First-principles data

DFT-LDA run on CuBSSe (space group Cc) finished: mean electron effective mass = 0.42 electron masses
r2SCAN+D3(BJ) run on C26H16O2 (space group P21/c), under an applied pressure of 1.5 GPa finished: mean electron effective mass = 1.16 electron masses
r2SCAN meta-GGA run on Ga3AlBN5 (space group R3m) finished: mean electron effective mass = 0.25 electron masses
DFT-LDA run on Mo2WSe4Te2 (space group P3m1) finished: mean electron effective mass = 0.70 electron masses
EV93 run on wurtzite GaP (space group P63mc) finished: mean electron effective mass = 0.21 electron masses [experiment: GaP (zincblende, F-43m): electron mass = 0.35 m_e]
GLLB-SC run on ZrSnO3 (space group Amm2), (010)-plane biaxial strain: +0.5% finished: mean electron effective mass = 0.41 electron masses
r2SCAN+rVV10 run on C18H10Cl2 (space group P-1), under an applied pressure of 2 GPa (remark: doubtful) finished: mean electron effective mass = 4.01 electron masses
HSE06 hybrid DFT run on YIn3Sc2N6 (space group P3m1) finished: mean electron effective mass = 0.52 electron masses